1. Li5PS4Cl2 in Amm2, -4.5% uniaxial strain along [010]: PET-OMAD-S (machine-learned potential) E_strained − E_unstrained 4.471 meV per atom, uniaxial tensile stress (negative in compression) -1.773 GPa